| Crystal | Symmetry | Functional | Result |
|---|---|---|---|
| HfPd3Al2 intermetallic | P-3m1 | r2SCAN | free-carrier plasma energy without interband screening 4.26 eV; lowest unscreened intraband plasma energy over electric-field directions 3.80 eV; lowest plasmon excitation energy 15.60 eV; −ε1/ε2 at 633 nm 0.20; total solar absorptance of an opaque surface 42 %; fraction of daylight transmitted by a 10-nm-thick film 38 % |
| MgNb3Ru4 intermetallic | I4/mmm | r2SCAN | free-carrier plasma energy without interband screening 3.42 eV; lowest unscreened intraband plasma energy over electric-field directions 2.50 eV; lowest plasmon excitation energy 12.68 eV; total solar absorptance of an opaque surface 42 %; fraction of daylight transmitted by a 10-nm-thick film 11 %; energy width ΔE of the hyperbolic window 0.00 eV |
| ZrPt2 intermetallic | I4/mmm | r2SCAN | free-carrier plasma energy without interband screening 4.34 eV; lowest unscreened intraband plasma energy over electric-field directions 3.92 eV; lowest plasmon excitation energy 11.87 eV; total solar absorptance of an opaque surface 50 %; fraction of daylight transmitted by a 10-nm-thick film 31 %; energy width ΔE of the hyperbolic window 0.00 eV |
| Sr2Cu3ZnAl4 intermetallic | P-4m2 | r2SCAN | free-carrier plasma energy without interband screening 5.45 eV; lowest unscreened intraband plasma energy over electric-field directions 4.61 eV; lowest plasmon excitation energy 12.49 eV; −ε1/ε2 at 633 nm 0.95; total solar absorptance of an opaque surface 30 %; fraction of daylight transmitted by a 10-nm-thick film 33 % |
| CaLa3Ru | Pmmm | r2SCAN | free-carrier plasma energy without interband screening 2.76 eV; lowest unscreened intraband plasma energy over electric-field directions 2.56 eV; lowest plasmon excitation energy 9.96 eV; −ε1/ε2 at 633 nm 0.12; total solar absorptance of an opaque surface 42 %; fraction of daylight transmitted by a 10-nm-thick film 30 % |
| HoMg2 | P63/mmc | r2SCAN | free-carrier plasma energy without interband screening 3.39 eV; lowest unscreened intraband plasma energy over electric-field directions 3.22 eV; lowest plasmon excitation energy 11.54 eV; −ε1/ε2 at 633 nm 0.39; total solar absorptance of an opaque surface 33 %; fraction of daylight transmitted by a 10-nm-thick film 36 % |
| CaCuIn3 | I4mm | r2SCAN | free-carrier plasma energy without interband screening 5.96 eV; lowest unscreened intraband plasma energy over electric-field directions 5.53 eV; lowest plasmon excitation energy 11.43 eV; −ε1/ε2 at 633 nm 0.21; total solar absorptance of an opaque surface 37 %; fraction of daylight transmitted by a 10-nm-thick film 18 % |
| RhPt3In2 intermetallic | Pmc21 | r2SCAN | free-carrier plasma energy without interband screening 3.13 eV; lowest unscreened intraband plasma energy over electric-field directions 2.48 eV; −ε1/ε2 at 633 nm 0.25; total solar absorptance of an opaque surface 37 %; fraction of daylight transmitted by a 10-nm-thick film 22 %; energy width ΔE of the hyperbolic window 0.00 eV |